DFT results

Rh(111) (clean surface), MoF6 adsorbed, in-plane cell area 0.99 nm² / r²SCAN+rVV10 (remark: r2SCAN+rVV10's magnetism here may be an artefact) / shortest F–Rh distance between the molecule and the surface (F in the molecule, Rh in the surface) 2.17 Å / relative lengthening of the molecule's most elongated Mo-F bond upon adsorption 8 % / adsorbate net charge from Bader analysis -0.85 e